Calculations on monoclinic HfO₂ in P2₁/c (fourfold-coordinated O site) with PBEsol yield a d_NN(O–Hf) of 2.13 Å, an O–Hf stretching force constant for the nearest Hf atom of 4.1 eV/Å², an O–Hf distance to the 2nd nearest Hf atom of 2.15 Å, a bond-stretching force constant between oxygen and its 2nd closest hafnium atom of 3.5 eV/Å², a distance between O and its 3rd closest Hf neighbor of 2.22 Å and an O–Hf stretching force constant for the 3rd nearest Hf atom of 0.3 eV/Å².